First-principles data

r²SCAN+D3(BJ) run on brucite MgH₂O₂, two-dimensional structure, layer count 1 finished: E_vac − E_CBM = 0.7 eV
MACE-MPA-0+D3(BJ) (machine-learned potential) run on ordered InP₀.₄As₀.₂Sb₀.₄ [R3m] finished: bulk modulus B_0 = 53 GPa
DFT (r2SCAN) run on Ca₃MgSe₄ [Pm3̄m] finished: average volume per atom = 25 Å^3/atom
DFT (LDA) run on AlNbTe₄ [P2/m], two-dimensional structure, layer count 1 finished: WF = 5.2 eV
PBE+D3(BJ) run on ordered W₀.₅Mo₀.₅S₂ [P6̄m2], substitutional Sb on the W site, substituted fraction x = 1/4 finished: energy of substitution = 5.5 eV
DFT-PBE run on SnGe₂SeTe₂ [Cm], (010) face, t_film = 8.5 Å finished: surface energy = 0.1 J/m^2
r²SCAN+rVV10 run on ZrSn₃S₈ [C2/m], substitutional Sb on the S site (site 3 of 4), 6.25% Sb-doped finished: calculated gap between the highest occupied and lowest unoccupied levels = 0.000 eV
DFT-PBE run on MoPt2-type VPt2 [Immm], (010) surface, 5.7 Å film finished: DOS within ~0.2 eV of E_F = 1.395 states/eV per atom
DFT-PBE run on ordered AlP₀.₂₅As₀.₅Sb₀.₂₅ [Cm] (remark: doubtful: it includes the strain energy of another functional's geometry) finished: formation energy = -0.4 eV per atom
DFT (LDA) run on Sc4O3Se3 [R32] (remark: doubtful: it includes the strain energy of another functional's geometry) finished: formation energy = -2.5 eV per atom
hybrid DFT (HSE06) run on GaS, two-dimensional structure finished: valence band maximum below the vacuum level = 6.7 eV
DFT-PBE run on Ga₂AlNAs₂ [Imm2], substitutional Ge on the As site (next to 4 Ga), substituted fraction x = 1/10 finished: energy of substitution = 1.0 eV
DFT-PBE run on ordered Ge₀.₅Si₀.₅O₂ [P2₁/c], substitutional Bi on the Ge site, substituted fraction x = 1/8 finished: energy of substitution = 4.8 eV
DFT (r2SCAN) run on GeSi6C6Sn [Cm], neutral Si vacancy (site 3 of 6), 42-atom cell, from the pure elements finished: energy of formation = 6.3 eV
DFT-PBEsol run on TiNiSi₂ [Pmn2₁], (100) face, t_film = 7.6 Å finished: surface energy = 1.6 J/m^2
DFT-PBEsol run on MgZnPI [P3m1], (112̄0) face, t_film = 8.5 Å finished: surface energy = 0.3 J/m^2
DFT (r2SCAN) run on KMgBi, thin film exposing the (100) face, slab thickness of about 7 Å, indexed in the ordered cell, K atoms nearest the surface replaced with Tl finished: valence band maximum below the vacuum level = 4.6 eV
DFT (r2SCAN) run on Co3Ru [P63/mmc] finished: DOS within ~0.4 eV of E_F = 1.101 states/eV per atom, spin polarisation of the electronic states near the Fermi level = -12.20 %, maximum local spin moment = 1.702 μ_B
SCAN run on half-Heusler TiPtSn, neutral vacant Pt site, 24-atom cell, μ_i = μ_i(pure element) (remark: doubtful: it includes the strain energy of another functional's geometry) finished: energy of formation = 4.7 eV
DFT-PBEsol run on BiSbTe₄ [C2/m], (010) face, t_film = 6.9 Å finished: DOS within ~0.2 eV of E_F = 0.571 states/eV per atom
DFT-PBEsol run on Hf2TiN3 [I4/mmm] finished: calculated band-gap energy = 0.0 eV
LAK run on InN, thin film exposing the (110) face, thickness of about 11 Å, with substitution of the outermost In by Al finished: valence band maximum below the vacuum level = 5.5 eV
DFT-PBE run on monoclinic ZrO₂ [P2₁/c], neutral vacant Zr site, 24-atom simulation cell, Zr-rich chemical potentials (remark: doubtful: it includes the strain energy of another functional's geometry) finished: energy of formation = 16.8 eV
PET-OMat-S (machine-learned potential) run on Mg4Cd2P2I5Cl [I4/mmm] finished: modulus of rigidity (Hill average) = 22.59 GPa, Young's modulus (Voigt–Reuss–Hill average) = 57.50 GPa, maximum zone-centre vibrational frequency of the computational cell = 246.0 cm^-1